Computed values

Compound  Space group  System  Functional  Strain energy [meV atom⁻¹]  Average in-plane stress (tensile positive) [GPa]
hexagonal LiMg7  P-6m2  (0001)-plane biaxial strain: -0.5%  MEAM (force field)  0.240  -0.343
cubic BaTiO3  Pm-3m  +3% biaxial strain in the (001) plane, other dimensions held  MACE-MPA-0 (machine-learned potential)  26.41  9.874
TeZn  -  (001)-plane biaxial strain: +1.6%  PET-OMAD-S (machine-learned potential)  2.715  0.960
WCrGe2Si2  Amm2  +1% biaxial strain in the (001) plane  SevenNet-0 (machine-learned potential)  2.151  2.486